At the DFT (PBEsol) level, a neutral Al vacancy in Cu2GaAlTe4 [I-42m] (32-atom cell, from the pure elements) (remark: doubtful) shows a ΔE_f of 1.74 eV.
According to DFT (PBEsol), a neutral Nb-on-W antisite defect (NbW) in Nb2WSi3C6 [P3m1, No. 156] (vs. pure elements, 48 atoms/cell) has a ΔE_f of -1.00 eV.
At the HSE06 hybrid DFT level, a neutral In-on-Sc antisite (site 2 of 2) in Sc2InAl2N5 [Imm2] (50-atom cell, from the pure elements) shows a ΔE_f of 5.15 eV.
According to HSE06 hybrid DFT, a neutral Tl-on-I antisite defect (TlI) in a sheet of AcTlI (vs. pure elements, 24 atoms/cell) has a ΔE_f of 4.00 eV.
At the HSE06 hybrid DFT level, a neutral Pd-on-Pt antisite defect (PdPt) in PtPd3Cu3 [R-3, No. 148] (vs. pure elements, 28 atoms/cell) (remark: doubtful: it includes the strain energy of another functional's geometry) shows a ΔE_f of -0.03 eV.
At the rVV10 level, a neutral Mo vacancy (site 1 of 3) in NbMo3S4Se4 [Pmm2] (24-atom cell, from the pure elements) shows a ΔE_f of 5.09 eV.
At the DFT (PBEsol) level, a neutral As-on-In antisite defect (AsIn) (site 1 of 2) in In4Ga2P3As3 [P-4m2, No. 115] (vs. pure elements, 24 atoms/cell) shows a ΔE_f of 1.70 eV.
At the DFT (PBEsol) level, a neutral Sc-on-Ba antisite defect (ScBa) (site 2 of 2) in Ba3ScFe2O9 [P-3m1, No. 164] (vs. pure elements, 30 atoms/cell) shows a ΔE_f of -1.18 eV.
According to vdW-DF3-opt1, a neutral Br-on-Au antisite defect (BrAu) in Cs4AuBr3 [Cmmm, No. 65] (vs. pure elements, 32 atoms/cell) has a ΔE_f of -3.63 eV.
According to rVV10, a neutral Bi-on-Ti antisite in Hf3TiBi4 [Pmmn] (32-atom cell, from the pure elements) has a ΔE_f of 1.34 eV.
According to r2SCAN+D4, a neutral Bi-on-Br antisite defect (BiBr) in CsSrBiBr6 [P312, No. 149] (vs. pure elements, 27 atoms/cell) has a ΔE_f of 3.72 eV.
At the DFT (PBEsol) level, a neutral Fe-on-Pd antisite defect (FePd) (site 2 of 4) in NbFe2Pd9 [P4/mmm, No. 123] (vs. pure elements, 48 atoms/cell) (remark: not the ground state) shows a ΔE_f of 0.30 eV.
At the DFT-LDA level, a neutral Y vacancy (VY) (next to 3 S and 3 Se) in Y8PtSe3S4 [R-3m, No. 166] (vs. pure elements, 64 atoms/cell) (remark: doubtful: it includes the strain energy of another functional's geometry) shows a ΔE_f of 1.95 eV.
At the MACE-MPA-0 (machine-learned potential) level, a neutral Ta vacancy (VTa) (site 1 of 3) in Zr3Ta3Al2C4 [P3m1, No. 156] (vs. pure elements, 36 atoms/cell) shows a ΔE_f of 4.18 eV.
At the PET-OMat-S (machine-learned potential) level, a neutral Pt vacancy (VPt) in Sr2PtH4 [I4/mmm, No. 139] (vs. pure elements, 35 atoms/cell) shows a ΔE_f of 2.05 eV.
At the HSE06 hybrid DFT level, a neutral Te vacancy in Ta4CuTe4Se4 [I-4m2] (26-atom cell, from the pure elements) (remark: doubtful: it includes the strain energy of another functional's geometry) shows a ΔE_f of 1.58 eV.
At the SevenNet-l3i5 (machine-learned potential) level, a neutral Sr vacancy (VSr) in Sr2CaMoN4 [Pmn21, No. 31] (vs. pure elements, 32 atoms/cell) shows a ΔE_f of 3.12 eV.
According to r2SCAN+rVV10, a neutral Te vacancy (VTe) in Mo2SSe2Te [Pmn21, No. 31] (vs. pure elements, 24 atoms/cell) has a ΔE_f of 2.24 eV.
According to HSE06 hybrid DFT, a neutral P vacancy (VP) in LaMnNP [P4/nmm, No. 129] (vs. pure elements, 32 atoms/cell) (remark: doubtful: it includes the strain energy of another functional's geometry) has a ΔE_f of 4.47 eV.
At the HSE06 hybrid DFT level, a neutral Li interstitial defect (Li_i) in CsSnF2Br [Cm, No. 8] (vs. pure elements, 35 atoms/cell) (remark: doubtful: it includes the strain energy of another functional's geometry) shows a ΔE_f of -0.69 eV.
According to HSE06 hybrid DFT, a neutral N vacancy (VN) (site 2 of 4) in In3N2P [P3m1, No. 156] (vs. pure elements, 36 atoms/cell) (remark: doubtful: it includes the strain energy of another functional's geometry) has a ΔE_f of 1.06 eV.
According to DFT (PBEsol), a neutral Ti vacancy in TiCu2Sb [P4/mmm] (32-atom cell, from the pure elements) has a ΔE_f of 1.50 eV.
According to r2SCAN+rVV10, a neutral Mn vacancy (VMn) (14-fold site) in Mn4C [Pm-3m, No. 221] (40-atom cell, C-rich growth conditions) has a ΔE_f of 2.02 eV.
At the TM level, a neutral Nb-on-Ta antisite defect (NbTa) in TaNb5C3 [R3, No. 146] (vs. pure elements, 36 atoms/cell) (remark: doubtful: it includes the strain energy of another functional's geometry) shows a ΔE_f of 0.15 eV.
At the PET-OMAD-S (machine-learned potential) level, a neutral Pt vacancy (VPt) (site 2 of 2) in Ta5RhPt4 [P4/mmm, No. 123] (vs. pure elements, 40 atoms/cell) shows a ΔE_f of 3.42 eV.
At the r2SCAN meta-GGA level, a neutral Ge interstitial in Sn2Ge3 [I41] (30-atom cell, Sn-rich) shows a ΔE_f of 3.08 eV.
According to DFT-LDA, a neutral Nb-on-Ta antisite defect (Nb_Ta) (site 2 of 2) in Ta2Nb3VC3 [P3m1, No. 156] (vs. pure elements, 36 atoms/cell) (remark: doubtful: it includes the strain energy of another functional's geometry) has a ΔE_f of 0.15 eV.
At the HSE06 hybrid DFT level, a neutral O vacancy (VO) (3-fold site) in Ca5Bi3O12 [P-62m, No. 189] (vs. pure elements, 40 atoms/cell) (remark: doubtful: it includes the strain energy of another functional's geometry) shows a ΔE_f of 1.47 eV.
At the PET-MAD-S 1.6 (machine-learned potential) level, a neutral In vacancy (site 2 of 3) in Ag4CuIn3 [P3m1] (32-atom cell, from the pure elements) (remark: doubtful: the cells may differ in a second way, such as a distortion that only some of them made, so their differences needn't come from the stated change) shows a ΔE_f of 0.55 eV.
According to DFT (PBEsol), a neutral F interstitial defect (F_i) in WTi3O8 [Pmm2, No. 25] (vs. pure elements, 24 atoms/cell) (remark: doubtful) has a ΔE_f of -3.45 eV.
According to MS-PBEl, a neutral La interstitial in La2Y3ScTe6 [P-1] (36-atom cell, from the pure elements) (remark: doubtful: it includes the strain energy of another functional's geometry) has a ΔE_f of 1.88 eV.
According to r2SCAN meta-GGA, a neutral Pt vacancy in PtIn6 [P4/mmm] (28-atom cell, Pt-rich) has a ΔE_f of 1.51 eV.